DFT results

Task: estimate the PBEsol result for a neutral titanium vacancy (V(Ti)) in Ti2SnN (space group P6_3/mmc) (pure-element reservoirs, 32-atom supercell).
Answer: formation energy 2.43 eV

Q: What does MACE-MPA-0 (machine-learned potential) give for a neutral mercury vacancy (V(Hg)) (site 3 of 3) in CdHg2Te3 (space group Pmm2) (pure-element reservoirs, 24-atom supercell)?
A: The formation energy is 1.04 eV.

Q: What does HSE06 give for a neutral zinc vacancy (V(Zn)) in ordered Cd0.75Zn0.25Se0.75Te0.25 (space group Pmm2) (pure-element reservoirs, 32-atom supercell) (remark: doubtful: it includes the strain energy of another functional's geometry)?
A: The formation energy is 3.69 eV.

Task: estimate the LDA result for a neutral platinum vacancy (V(Pt)) in PtNiCuAl3 (space group P3m1) (pure-element reservoirs, 36-atom supercell) (remark: doubtful: it includes the strain energy of another functional's geometry).
Answer: formation energy 2.47 eV

Q: What does LDA give for a neutral indium-on-lanthanum antisite (In(La)) (next to 2 In and 10 La) in La7In (space group Fm-3m) (32-atom supercell, La-rich conditions) (remark: doubtful: it includes the strain energy of another functional's geometry)?
A: The formation energy is 0.81 eV.

Q: What does PBEsol give for a neutral Ca-on-Ge antisite (3-fold site) in CaZnGe (space group P31m) (27-atom cell, from the pure elements)?
A: The formation energy is 3.77 eV.

Q: What does HSE06 give for a neutral hydrogen vacancy (V(H)) in Rb2ZnAsH (space group P2_1/m) (pure-element reservoirs, 30-atom supercell) (remark: doubtful: it includes the strain energy of another functional's geometry)?
A: The formation energy is 0.96 eV.

Q: What does PET-OMat-S (machine-learned potential) give for a neutral indium vacancy (V(In)) in Cu6InSi (space group Pmm2) (pure-element reservoirs, 32-atom supercell)?
A: The formation energy is 1.24 eV.

Task: estimate the MACE-MPA-0 (machine-learned potential) result for a neutral H interstitial in In4NAs2Sb (space group R3m) (32-atom cell, from the pure elements).
Answer: formation energy -1.73 eV

Q: What does PBEsol give for a neutral scandium vacancy (V(Sc)) in InScO3 (space group R3m) (pure-element reservoirs, 35-atom supercell)?
A: The formation energy is 13.33 eV.

Task: estimate the r2SCAN+rVV10+SOC result for the neutral lanthanum self-interstitial (La(i)) in ordered LaNi2In0.5Ga1.5 (space group P-4m2) (pure-element reservoirs, 30-atom supercell) (remark: doubtful: it includes the strain energy of another functional's geometry).
Answer: formation energy 2.08 eV

Q: What does PBEsol give for a neutral tin vacancy (V(Sn)) in Sc10Sn3Sb3 (space group P-62m) (pure-element reservoirs, 32-atom supercell)?
A: The formation energy is 3.59 eV.